Calculations on the reaction Zr(Me2amd)2* + F* + H(Me2amd)(g) → Zr(Me2amd)3* + HF(g) (Me2amd = N,N'-dimethylacetamidinate) at the added Zr atom (originally bonded to 6 F) on β-ZrF4(100) with one additional formula unit of ZrF4 (1.54 nm² cell) with r2SCAN+rVV10 (remark: not checked against measurements; a state may be metastable) yield a ΔE_rxn for the ligand-uptake step of 1.04 eV.

Calculations on the reaction Pd* + NH3(g) → Pd(NH3)* at a top Pd atom (originally bonded to 4 Cl) on α-PdCl2(110) (1.55 nm² cell) with r2SCAN+rVV10 (remark: not checked against measurements) yield a ΔE_rxn for the ligand-uptake step of -0.51 eV.

Calculations on the reaction HfCl* + F* + SiCl4(g) → HfCl2* + SiFCl3(g) at the added Hf atom (originally bonded to 6 F) on HfF4(100) surface with one added formula unit of HfF4 (1.52 nm² cell) with ωB97M-V//r2SCAN+rVV10 (remark: not checked against measurements) yield a ΔE_rxn for the ligand-uptake step of -0.29 eV.

With r2SCAN+rVV10, we obtain for the reaction InCl3* + DME(g) → InCl3(DME)* (DME = 1,2-dimethoxyethane) at a top In atom (originally bonded to 5 O) on clean bixbyite In2O3(111) (1.78 nm² cell) (remark: not checked against measurements; a state may be metastable; the last uptake includes an O atom's return to its site) a ΔE_rxn for the ligand-uptake step of -1.11 eV.

Calculations on the reaction HfCl* + F* + SiCl4(g) → HfCl2* + SiFCl3(g) at a top Hf atom (originally bonded to 6 F) on non-crystalline HfOF2 (1.39 nm² cell) with HSE06-D3(BJ)//r2SCAN+rVV10 (remark: not checked against measurements; one site of one small amorphous model) yield a ΔE_rxn for the ligand-uptake step of -0.41 eV.

With r2SCAN+rVV10, we obtain for the reaction TiCl2* + F* + SiCl4(g) → TiCl3* + SiFCl3(g) at a top Ti atom (originally bonded to 4 O and 2 F) on fluorinated anatase TiO2(101) with an F coverage of 10.3 nm⁻² (1.16 nm² cell) (remark: not checked against measurements; a state may be metastable) a ΔE_rxn for the ligand-uptake step of 0.99 eV.

Calculations on the reaction Al(C2H5)* + F* + Zn(C2H5)2(g) → Al(C2H5)2* + ZnF(C2H5)(g) at a top Al atom (originally bonded to 4 F and 2 O) on non-crystalline AlOF (in a rebuilt form of the surface, 1.39 nm² cell) with rev-vdW-DF2//r2SCAN+rVV10 (remark: not checked against measurements; a state may be metastable; one site of one small amorphous model) yield a ΔE_rxn for the ligand-uptake step of 1.66 eV.

Calculations on the reaction SnCl3* + F* + HCl(g) → SnCl4* + HF(g) at a top Sn atom (originally bonded to 6 F) on SnF4(001) (1.65 nm² cell) with ωB97M-V//r2SCAN+rVV10 (remark: not checked against measurements; a state may be metastable) yield a ΔE_rxn for the ligand-uptake step of 0.39 eV.